First-principles data

When Bi2Ti2O7 (Fd-3m) is calculated with HSE06 with spin-orbit coupling, the offset of the lowest direct bandgap above the fundamental bandgap (HSE06 hybrid functional with spin–orbit interaction) is 0.00 eV and the decrease in the HSE06 bandgap on including SOC is 0.52 eV.